| Crystal | Case | Functional | Remark | Result |
|---|---|---|---|---|
| Nb impurity at the Σ5 (210)[001] symmetric tilt grain boundary in face-centered cubic Rh | solute at the most compressed Rh site of the GB, 1 atom per 0.81 nm² | r2SCAN meta-GGA | this method missed its lab check | solute binding energy relative to a substitutional site in bulk Rh, negative if bound -0.10 eV |
| sapphire (Al2O3) | complex formed by Al-site Si and Al-site Zr (Si_Al–Zr_Al), charge 0, C3 symmetry, atom: the defect's Si, with 3 O as neighbours | r2SCAN meta-GGA | - | on-site force constant along the stiffest axis (all other atoms fixed) 29.9 eV/Å²; on-site force constant along the intermediate principal axis (all other atoms fixed) 29.6 eV/Å²; on-site IFC (softest axis, other atoms fixed) 29.5 eV/Å² |
| a Si vacancy with added H near the interface of pseudomorphic Si0.5Ge0.5 on Si(001) | 3.4 Å into the Si from interface 1 | TASK | one site in one model; shallow levels aren't counted | q(E_F = E_VBM), Si0.5Ge0.5 0.00 e; most stable defect charge when the Fermi energy is at the bottom of the Si0.5Ge0.5 conduction band -2 e |
| reaction Zr(N(CH3)2)3(Cp)* → Zr(N(CH3)2)2(Cp)* + N(CH3)2* on Si-terminated ZrSi2(021) (axes c < a < b) | - | r2SCAN+rVV10//rev-vdW-DF2 | this method puts whole depositions too far uphill | reaction energy at infinite separation of the adsorbed species -2.11 eV |
| substitutional Au on the Ta site in amorphous Ta40W35Si25 | site-averaged | RPBE on r2SCAN geometries | not checked against measurements; a learned potential made the glass; only 1 site gave a value; sites were chosen for an easy hop of the host's atom | defect-pair binding energy with a neighbouring V_Ta (positive: attractive, negative: repulsive) 0.22 eV; vacancy-mediated migration barrier into an adjacent Ta vacancy 0.42 eV; vacancy-hop activation energy relative to Ta self-diffusion (migration barrier difference minus binding energy) -0.22 eV |
| amorphous Ga-Zn oxide (Ga:Zn = 1:2) | O atom (neighbours Ga at 1.86 Å (which has 4 O), Ga at 1.88 Å (5 O), Zn at 1.96 Å (4 O)), defect-free, quenched sample 5, 1 eV broadening, energy scale calibrated to ZnO's measured peak | LAK with a full core hole on r2SCAN geometries | not checked against measurements; a learned potential made the glass | absolute height of the 1st of 2 peaks in the oxygen K-edge absorption spectrum 1.28 Mb; absolute height of the 2nd of 2 peaks in the oxygen K-edge absorption spectrum 0.47 Mb |
| bare Mo(110) | gain peak (mostly the symmetric C-H stretch of CH3 bonded to C) in the infrared difference spectrum (after less before, reacting groups only, field normal to the surface, 20 cm-1 line width) of the step Pt(MeCp)Me3 → Pt(MeCp)Me2* + Me*, 1.1 nm² cell | r2SCAN+rVV10 | such values missed their lab check in r2SCAN+rVV10; other bonds also changed, which the equation doesn't show; the product may have lower forms | harmonic vibrational frequency 2968 cm⁻¹ |
| GaAlAs2 (P-4m2) with Si on 12.5% of the Al sites (1.4×10²¹ cm⁻³) | ordered alloy, periodic array of neutral dopants, at the undoped r2SCAN lattice, no spin-orbit coupling | r2SCAN meta-GGA | the same calculation in HSE06 missed its lab check | computed change in E_g on adding as many electrons to the undoped host in jellium -0.006 eV |
| lone Co ad-atom on Nb(100) | - | r2SCAN+rVV10 | - | adatom–Nb bond length (shortest) at the lowest-barrier diffusion transition state 2.26 Å; height above the topmost atom of the clean surface at the saddle point of the lowest-barrier hop 0.91 Å; q_Bader(TS), lowest-barrier hop -0.80 e; Hirshfeld spin moment (absolute value) of the diffusing adatom at the top of the lowest hopping barrier 1.34 Bohr magnetons |
| amorphous HfSiO4 | reaction Hf-O + CH3OH → Hf-OCH3 + H-O of one molecule with one Hf-O bond, mean over 3 typical bonds | r2SCAN+rVV10 | barely checked against measurements; a learned potential made the glass; probably about 0.2 eV too low, to judge by coupled cluster on molecules; the search is unsure in glasses with a metal; at some sites the attacked bond doesn't fully break | transition-state energy relative to the gas-phase molecule and pristine glass 1.35 eV |
| α-In2Se3-type monolayer of AlGaSe3 (Se-Al-Se-Ga-Se from the bottom) | polar form: fourfold metal down, structure: reversed, fourfold metal up, lattice of the polar form | r2SCAN+rVV10 | not checked against measurements | valence band edge relative to the vacuum level above the top surface (at 0.24 of the distance from Γ to M) -5.118 eV; Γ-valley conduction band edge E_c relative to the vacuum level on the upper side -3.485 eV |
| a 3-layer stack of α-In2Se3-type Ga2Se3 (fourfold side down) in AbBcA BaAcB AbBcA stacking | sites lettered from the bottom, anions in capitals | r2SCAN+rVV10 | not checked against measurements; rough, as the gap is nearly or fully closed | share of the CBM partial charge density in layer 2 from the bottom 5 %; share of the CBM partial charge density in layer 3 from the bottom 0.00 % |
| amorphous indium gallium oxide with an atomic In:Ga ratio of 1:5 | H atom (of a hydroxyl; nearest O at 0.996 and 1.62 Å; its O has Ga at 1.92 Å (which has 4 O), In at 2.24 Å (5 O)) at interstitial H (charge -1; as a hydroxyl; nearest metals Ga at 2.6 Å, In at 2.7 Å, Ga at 2.8 Å, Ga at 2.9 Å and Ga at 3.2 Å) | HSE06 on r2SCAN geometries | such values missed their lab check, which had only other elements; a learned potential made the glass; metals trap two of the electrons, and in HSE06 such forms are almost never as stable as charge +1; includes a lasting rearrangement of the glass | ²H C_Q 0.201 MHz; quadrupolar asymmetry 0.10 |
| Si2H6 adsorbed on Ru/Si-terminated CsCl-type RuSi(110) precovered with 14.4 Si per nm² | slab cell with a surface area of 0.97 nm² | r2SCAN+rVV10//rev-vdW-DF2 | the same calculation in rev-vdW-DF2 missed its lab check on clean surfaces | surface binding energy of the adsorbate, E_b (negative if bound) -0.35 eV |
| amorphous indium zinc oxide with an atomic In:Zn ratio of 1:2 | Zn atom (bonded to 5 O at 1.98 to 2.39 Å), no defects, quench #7 | HSE06 on r2SCAN geometries | such values missed their lab check; a learned potential made the glass | ⁶⁷Zn C_Q 35.1 MHz |
| amorphous In-Zn oxide (In:Zn = 1:1) | In atom (bonded to 5 O; 3.75 Å from the defect) at an O vacancy (charge 0; the missing O was bonded to 1 In and 3 Zn; nearest metals In at 1.5 Å, Zn at 1.9 Å, Zn at 2.2 Å, Zn at 2.9 Å and Zn at 3.3 Å) | HSE06 on r2SCAN geometries | such values missed their lab check, which had only other elements; a learned potential made the glass | ¹¹⁵In quadrupolar coupling constant C_Q -118 MHz |